Crystal, Symmetry, System, Method, Remark, Result
adsorbate layer of Al(CH3) on RuAl(100) with Al termination, -, 1.07 nm² cell, RPBE//rev-vdW-DF2, not checked against measurements; at best metastable in rev-vdW-DF2, "E_f per adsorbate at 11.2 nm⁻² (average, referenced to Al(s), CH4(g) and H2(g)) 1.30 eV"
bare Ir(111), -, "Cl atom (bonded to Mo) of intact adsorbed MoCl5, coverage 0.98 per nm²", PBEsol ΔSCF on r2SCAN+rVV10 geometries, "its lab check passed, but had no case like this; may be in another magnetic state; a charge-transfer final state, so the main line may lie higher", "Cl 2p3/2 binding energy (referenced to the Fermi level, calibrated to one measured line) 197.41 eV"
4H-silicon carbide, #186, "vacancy-mediated B diffusion on the C sublattice, path: the lowest for long-range travel within one plane, charge +1", HSE, not checked against measurements, migration barrier E_m 5.31 eV
silicon, -, "Fe-Ga pair (Fe_i–Ga_Si), charge 0, spin 3/2, about C3v symmetry, nucleus: Si with 4 Si at 2.34 to 2.39 Å and 1 Fe at 2.45 Å, 2.45 Å from the atom with the most spin, mean of 3 alike", PBEsol on HSE06 geometries, the isotropic part lacks core polarization, ²⁹Si isotropic hyperfine coupling constant 2.10 MHz; b(²⁹Si) (A∥ = a + 2b) 1.56 MHz